{"formula": "Fm-3m PbF2(111) grown on P63/mmc MnTe(0001)", "xc": "r2SCAN+rVV10", "work of separation [J m-2]": 0.515, "minimum atom–atom distance between film and substrate [Å]": 2.05, "interfacial dipole energy [eV]": -1.93}
{"formula": "Pt3Ni electrode on a-ZrO2", "xc": "r2SCAN with HSE06 band edges", "remark": "a learned potential made the glass; doubtful", "E_F − E_v at the interface [eV]": 2.94}
{"formula": "2D heterostructure BiTeI/MoSi2N4", "xc": "HSE06 with r2SCAN's spin-orbit shift", "calculated band gap E_g of the bottom layer [eV]": 2.40, "calculated band gap E_g of the top layer [eV]": 1.17}
{"formula": "P42/mnm RuO2(110) grown on P63/mmc Ti3Al(10-10)", "xc": "r2SCAN+rVV10", "work of separation [J m-2]": 6.58, "minimum atom–atom distance between film and substrate [Å]": 1.78, "contact potential difference Φ(film) − Φ(substrate) [eV]": 1.95}
{"formula": "DyAl2Si", "sg": "Cmcm", "xc": "r²SCAN", "energy liberated by reaction with solid Al [eV per Al atom]": 0.00, "weight gain in the first step of aluminum uptake [%]": 0.0}
{"formula": "P6/mmm TaB2(0001) on P63mc AlN(11-20), fit 3", "xc": "r2SCAN+rVV10 with HSE06 band edges", "remark": "this method failed a lab check: a barrier's change between two metals on one substrate", "E_c − E_F at the interface [eV]": 2.20, "E_F − E_v at the interface [eV]": 3.45}
{"formula": "Fm-3m SrF2(111)/P-3m1 SnS2(0001) interface", "xc": "r2SCAN+rVV10 with HSE06 band edges", "valence-band offset (film minus the substrate) [eV]": -1.96, "conduction-band offset (film minus the substrate) [eV]": 4.83}
{"formula": "P63/mmc Ti3Al(0001) on Fm-3m NaBr(100)", "xc": "r2SCAN+rVV10 with HSE06 band edges", "remark": "this method failed a lab check: a barrier's change between two metals on one substrate", "E_c − E_F at the interface [eV]": 0.883, "E_F − E_v at the interface [eV]": 4.45}
{"formula": "YBiHf2O8", "sg": "Fmm2", "xc": "r²SCAN", "calculated VBM–CBM gap [eV]": 1.74}
{"formula": "Mn4Fe10AlB4", "sg": "P-42m", "xc": "r²SCAN", "ΔH_f [eV atom⁻¹]": -0.21}
{"formula": "Nb2CS2/WSSe monolayer (S side down) junction", "xc": "r2SCAN+rVV10 with HSE06 band edges", "remark": "this method failed a lab check: a barrier's change between two contacts, against spectra", "E_c − E_F at the interface [eV]": 1.49, "E_F − E_v at the interface [eV]": 0.441}
{"formula": "P-62m Pd2Si(10-10) grown on F-43m BN(110)", "xc": "r2SCAN+rVV10", "remark": "this method failed a lab check: work of separation", "work of separation [J m-2]": 1.14}
{"formula": "I4/mmm La2BiO2(101) on F-43m CdS(111)A, fit 2", "xc": "r2SCAN+rVV10 with HSE06 band edges", "remark": "this method failed a lab check: a barrier's change between two metals on one substrate", "E_c − E_F at the interface [eV]": 0.379, "E_F − E_v at the interface [eV]": 1.73}
{"formula": "film of Mo(110) on Ti2N(101)", "xc": "r2SCAN+rVV10", "work of separation [J m-2]": 3.77, "work of adhesion (capped at twice the metal surface energy) [J m-2]": 3.77, "wetting angle [degrees]": 83.3, "interfacial spacing d [Å]": 1.95}
{"formula": "CsK2YNb2O8", "sg": "P-3m1", "xc": "r²SCAN", "density ρ [g/cm3]": 3.95, "energy above the convex hull of competing phases [meV atom⁻¹]": 7, "E_coh per atom [eV atom⁻¹]": 5.86}
{"formula": "Fm-3m HfO2(111)/P-3m1 Pd3P2S8(0001) interface", "xc": "r2SCAN+rVV10 with HSE06 band edges", "valence-band offset (film minus the substrate) [eV]": -1.10, "conduction-band offset (film minus the substrate) [eV]": 1.80}
{"formula": "I4/mcm Ba3SiO5(112) grown on P21/c Ba2TiO4(10-1)", "xc": "r2SCAN+rVV10", "work of separation [J m-2]": 0.799, "minimum atom–atom distance between film and substrate [Å]": 2.66, "interfacial dipole energy [eV]": -2.07}
{"formula": "Pm-3m SrZrO3(110) grown on R-3m Sr2NBr(10-14)", "xc": "r2SCAN+rVV10", "work of separation [J m-2]": 0.768, "minimum atom–atom distance between film and substrate [Å]": 2.38, "interfacial dipole energy [eV]": 0.414}
{"formula": "tetragonal SrTiO3", "sg": "I4/mcm", "case": "partner: Ag(001)", "xc": "r2SCAN+rVV10", "work of adhesion to Ag(001) (r2SCAN+rVV10) [J m-2]": 1.07}
{"formula": "P63/mmc AuSn(10-10) on Pm-3m BaSnO3(100), fit 3", "xc": "r2SCAN+rVV10 with HSE06 band edges", "remark": "this method failed a lab check: a barrier's change between two metals on one substrate", "E_c − E_F at the interface [eV]": -0.394, "E_F − E_v at the interface [eV]": 2.98}
{"formula": "TlGa3O6", "sg": "Pna21", "case": "carriers: electrons", "xc": "HSE06 with spin-orbit coupling where it matters, at 300 K", "conduction-band DOS effective mass from HSE06 [m0]": 0.24}
{"formula": "Pm-3m CoAl(110) on Pm-3m CoGa(110)", "xc": "r2SCAN+rVV10", "work of separation [J m-2]": 4.63, "minimum atom–atom distance between film and substrate [Å]": 2.43, "contact potential difference Φ(film) − Φ(substrate) [eV]": -0.0229}
{"formula": "P63/mmc Ti2GaN(0001) on P63mc AlN(0001)B, fit 3", "xc": "r2SCAN+rVV10 with HSE06 band edges", "remark": "this method failed a lab check: a barrier's change between two metals on one substrate", "E_c − E_F at the interface [eV]": 1.04, "E_F − E_v at the interface [eV]": 4.60}
{"formula": "a-Sc0.8Hf0.2O0.97N0.42/4H-SiC stack", "xc": "r2SCAN with hybrid band edges", "remark": "a learned potential made the glass; this method failed a lab check: barrier for electrons", "conduction band offset (insulator relative to the semiconductor) [eV]": 0.0250}